Computed values

According to HSE06 ΔSCF on r2SCAN+rVV10 geometries, a C atom (in CH3; bonded to 3 H, and to Si of the surface) of reacted InMe3 (split into C2H6In (on O) and CH3 (on Si)) on SiO2 (amorphous, dried, strained and exposed Si, free OH: 1.4/nm²) (coverage 0.69 per nm²) (remark: not checked against measurements; one small patch, and a learned potential made the glass; the surface is metastable, as it has a lower form; other products may be lower) has a C 1s BE shift relative to C coordinated to 3 H and one In in trimethylindium (TMI) vapor of 1.29 eV.